First-principles data

- tetragonal Mg2SSe (P-4m2): DFT (r2SCAN) energy relative to the R-3m phase 4.53 meV/atom
- rhombohedral silicon phosphide (SiP) (R3m): RPA@r2SCAN energy relative to the R-3m phase 2.15 meV/atom
- InS (Fm-3m): RPA@r2SCAN energy relative to the R-3m phase 149.3 meV/atom
- Bi2Te3 (C2/m): HSE06+D3(BJ) (remark: doubtful: it includes the strain energy of another functional's geometry) energy relative to the R-3m phase 67.53 meV/atom
- AgAlO2 (P63/mmc): RPA@r2SCAN energy relative to the R-3m phase -1.04 meV/atom
- rhombohedral MgCdO2 (R3m): DFT-LDA (remark: doubtful: it includes the strain energy of another functional's geometry) energy relative to the R-3m phase 99.34 meV/atom
- orthorhombic CaMgS2 (Cmcm): DFT (r2SCAN) energy relative to the R-3m phase 67.81 meV/atom
- orthorhombic boron monoselenide (BSe) (Fmm2): RPA@r2SCAN energy relative to the R-3m phase 19.67 meV/atom
- tetragonal SrCaO2 (P4/mmm): rigid-ion Morse (force field) energy relative to the R-3m phase 34.55 meV/atom